Crystal & Space group & Method & Cohesive energy with spin-orbit coupling [eV/atom] \\
\hline
V6WAl & Amm2 & r²SCAN & 4.98 \\
YWB4 & Pbam & r²SCAN & 6.70 \\
TaNi4B2 & Cmmm & r²SCAN & 5.84 \\
calcium hafnate (CaHfO3) & Cmcm & r²SCAN & 6.95 \\